Simulation summary

formula; symmetry; case; functional; remark; result
a-InGaO (In:Ga = 1:5); -; "H atom (of a hydroxyl; nearest O at 0.991 and 1.78 Å; its O has Ga at 2.00 Å (which has 5 O), In at 2.22 Å (6 O), In at 2.32 Å (5 O)) at interstitial H (charge +1; as a hydroxyl; nearest metals Ga at 2.5 Å, Ga at 2.6 Å, In at 2.8 Å, Ga at 2.8 Å and In at 2.9 Å)"; LAK on r²SCAN geometries; "such values missed their lab check, which had only other elements; a learned potential made the glass"; "²H quadrupole coupling constant C_Q 0.217 MHz; η (EFG) 0.05"
V2AlC; P63/mmc; Cl trapped at a vacancy of C, Cl next to 6 V; DFT-r2SCAN; -; "partial charge on chlorine from Bader analysis -1.12 e; Cl Bader volume 13.6 Å³"